First-principles data

Formula, System, Theory, Remark, Result
amorphous Si3N4 with 4.3 NH2 and 4.3 NH per 100 Å² of surface, "reaction N-H* + MoCl5 → N-MoCl4* + HCl at a full inhibitor layer of trichloro(propyl)silane (bound by Si(nPr)Cl3 + H* → SiC3H7Cl2* + HCl; 2.6 per nm²), less one molecule per cell,, slab cell with a surface area of 1.16 nm²", HSE06-D3(BJ)//r2SCAN+rVV10, "not checked against measurements; from a constrained structure, not a true saddle; its edge-sharing tetrahedra may be unusually reactive; one patch of a glass that a learned potential made; the slab has a lower form", "energy of the transition state with respect to the separated reactants 0.13 eV; surface reaction barrier starting from the adsorbed state 1.12 eV; change in transition-state energy due to the inhibitor (inhibited − uninhibited, most favorable site on each) 1.40 eV"
TiN(100) (clean surface), "reaction Ru(dmbd)(CO)3 → Ru(CO)3* + dmbd* (Ru(dmbd)(CO)3 = tricarbonyl(2,3-dimethylbutadiene)ruthenium) at a full inhibitor layer of butylphosphonic acid (bound by BuPO3H2 → PC4H10O3* + ½ H2; 5.6 per nm²), less one molecule per cell,, slab cell with a surface area of 1.78 nm²", rev-vdW-DF2//r2SCAN+rVV10, "not checked against measurements; a surface atom is drawn up, over an unknown barrier; its electronic state is in doubt; the top may be a constrained point on the way into the layer", "energy of the transition state with respect to the separated reactants 7.80 eV; change in transition-state energy due to the inhibitor (inhibited − uninhibited, most favorable site on each) 8.29 eV"